DFT results

[EAM (force field)] Co3Pt (space group Pm-3m) (remark: without LO-TO splitting): highest optical phonon frequency at Γ = 278 cm⁻¹
[WC] BeZnCd4S6 (space group Cm) (remark: doubtful: it includes the strain energy of another functional's geometry): ΔH_mix relative to BeCd2S3 (Cmc21) and ZnCd2S3 (Cmc21) = 3.367 meV per atom